Calculated properties

PBEsol run on H/Si(001)-(2×1) (fully covered apart from the reacting sites), band of the antisymmetric Ge-H stretch of GeH2 bonded to two Ge (one mode per cell) at the reacting site after the step Ge2H6(g) → Ge2H5* + H* (at the two atoms of one dimer (bare Ge and bare Ge)), 2.4 nm² surface cell (remark: not checked against measurements; the product may have lower forms; rough, from few k-points) finished: total in-plane IR intensity per cell (both components added) = 61 km/mol
PBEsol run on hydroxylated monoclinic HfO2(-111), with 2.3 terminal OH and 2.3 bridging OH per nm², band of the bend of OH bonded to two Hf (the 5th highest in wavenumber of 5 such; one mode per cell) at the reacting site after the step O-H* + TiCl4 → O-TiCl3* + HCl, 1.3 nm² cell (remark: not checked against measurements; the product may have lower forms) finished: absolute IR intensity A per cell (E-field perpendicular to the surface) = 0.2 km/mol
r2SCAN+rVV10 run on OH-terminated α-cristobalite SiO2(101) with 4.9 single Si-OH groups per nm², band of the Si-O stretch of OH bonded to Si (mixed with the bend of OH bonded to Si; motion of the slab's own bonds; the lower in wavenumber of 2 such; 2 modes per cell) at the reacting site before the step B-O-H* + HfCl4 → B-O-HfCl3* + HCl (earlier: BCl3 binds at O-H and loses Cl as HCl, then H2O replaces the grafted group's Cl with OH, releasing HCl (twice)), 1.6 nm² surface cell (remark: not checked against measurements) finished: absolute IR intensity A per cell (E-field perpendicular to the surface) = 130 km/mol
PBEsol run on (10-10) face of AlN whose topmost Al atoms each carry one NH2 and whose topmost N atoms each carry one H, band of the rock of NH2 bonded to Al (mixed with the wag of NH2 bonded to Al; the lower in wavenumber of 2 such; one mode per cell) at the reacting site after the step N-H* + Hf(NMe2)4 → N-Hf(NMe2)3* + HNMe2, 0.9 nm² surface cell (remark: not checked against measurements; the product may have lower forms; less sure, as it couples to atoms that were held; rough, from few k-points) finished: total in-plane IR intensity per cell (both components added) = 72 km/mol
PBEsol run on hydroxylated α-Al2O3(0001), with 15.3 bridging OH per nm², band of the rock of CH2 bonded to C and Si (mixed with the Si-C stretch of CH2 bonded to C and Si; the lower in wavenumber of 2 such; one mode per cell) at the reacting site after the step O-H* + Si(nPr)Cl3 → O-Si(nPr)Cl2* + HCl, 1.4 nm² cell (remark: not checked against measurements; the product may have lower forms) finished: absolute IR intensity A per cell (E-field perpendicular to the surface) = 16 km/mol
rev-vdW-DF2 run on hydroxylated hexagonal La2O3(0001) at a coverage of 10.0 OH per nm², band of the antisymmetric C-H stretch of CH3 bonded to Si (6 modes per cell) at the reacting site after the step O-H* + SiMe3(NMe2) → O-SiMe3* + HNMe2, 1.2 nm² surface cell (remark: not checked against measurements; one of several forms of this termination; the product may have lower forms) finished: absolute IR intensity A per cell (E-field perpendicular to the surface) = 32 km/mol
r2SCAN+rVV10 run on otherwise H-covered Ge(001) (2 × 1), top layer Si, band of the Si-H stretch of SiH bonded to Cl and two Ge (one mode per cell) at the reacting site before the step Cl* + H* → HCl(g) (with both atoms from the first of two neighbouring top atoms that aren't dimerised (SiH-Cl and SiH-H); each site atom also has an outer H), 2.6 nm² surface cell (remark: not checked against measurements) finished: absolute IR intensity A per cell (E-field perpendicular to the surface) = 0.1 km/mol
r2SCAN+rVV10 run on Ir(111) with a (2×2) O adlayer at quarter-monolayer coverage in fcc hollows, band of the symmetric C-H stretch of CH3 bonded to Pt (3 modes per cell) at the reacting site after the step Pt(MeCp)Me3 → C9H15Pt* + H* (Pt(MeCp)Me3 dissociates at a C-H bond of the ring's methyl), 1.0 nm² surface cell (remark: not checked against measurements; the product may have lower forms) finished: absolute IR intensity A per cell (E-field perpendicular to the surface) = 25 km/mol
PBEsol run on (0001)-oriented β-Si3N4 with 6.0 NH2 and 6.0 NH surface species per nm², band of the C-C stretch of CH2 bonded to C and Si (mixed with the rock of CH3 bonded to C; the higher in wavenumber of 2 such; one mode per cell) at the reacting site after the step N-H* + Si(nPr)Cl3 → N-Si(nPr)Cl2* + HCl, 1.5 nm² surface cell (remark: not checked against measurements; the product may have lower forms; rough, from few k-points) finished: total in-plane IR intensity per cell (both components added) = 32 km/mol
PBEsol run on amorphous InGaZnO4 surface with 6.9 OH groups per nm², band of the rock of CH2 bonded to C and N (mixed with the rock of CH3 bonded to C; the higher in wavenumber of 2 such; one mode per cell) at the reacting site before the step O-H* + O-SiH2(NEt2)* → (O)2SiH2* + HNEt2 (earlier: SiH2(NEt2)2 binds at O-H and loses NEt2 as HNEt2), 1.2 nm² surface cell (remark: not checked against measurements; one small patch, and a learned potential made the glass) finished: absolute IR intensity A per cell (E-field perpendicular to the surface) = 1.9 km/mol
r2SCAN+rVV10 run on bare Mo(110), band of the rock of CH2 bonded to C and Ru (mixed with the rock of CH3 bonded to C; C-C stretch of CH3 bonded to C; the higher in wavenumber of 2 such; one mode per cell) at the reacting site after the step Ru(dmbd)(CO)3 → Ru(dmbd)(CO)2* + CO* (dmbd = 2,3-dimethylbutadiene), 1.1 nm² cell (remark: not checked against measurements; the product may have lower forms) finished: absolute IR intensity A per cell (E-field perpendicular to the surface) = 0.2 km/mol
PBEsol run on clean W(110) surface, band of the C-C stretch of CH3 bonded to C (mixed with the rock of CH3 bonded to C; skeletal bend at S bonded to C and three W; one mode per cell) at the reacting site after the step EtSH → SEt* + H* (EtSH dissociates at a bond to H), 1.1 nm² surface cell (remark: not checked against measurements; the product may have lower forms) finished: absolute IR intensity A per cell (E-field perpendicular to the surface) = 0.5 km/mol
PBEsol run on Si0.25Ge0.75(001)-2×1:H (termination intact outside the reaction site), band of the antisymmetric B-H stretch of BH2 bonded to two Si (one mode per cell) at the reacting site after the step B2H6(g) → BH3* + BH3(g) (at the two atoms of one dimer (bare Si and bare Si)), 2.5 nm² surface cell (remark: not checked against measurements; the product may have lower forms; rough, from few k-points) finished: total in-plane IR intensity per cell (both components added) = 32 km/mol
PBEsol run on bare bixbyite In2O3(111), band of the Mo-Cl stretch of Cl bonded to Mo (one mode per cell) at the reacting site after the step MoO2Cl2 → MoO2Cl* + Cl*, 1.8 nm² surface cell (remark: not checked against measurements; other bonds also changed, which the equation doesn't show; the product may have lower forms; rough, from few k-points) finished: total in-plane IR intensity per cell (both components added) = 0.2 km/mol